Formula; Symmetry; System; Functional; Work function Φ [eV]
(11-20)-oriented VCoSi surface; R-3m, No. 166; 5.6 Å thick film; r2SCAN+rVV10; 4.5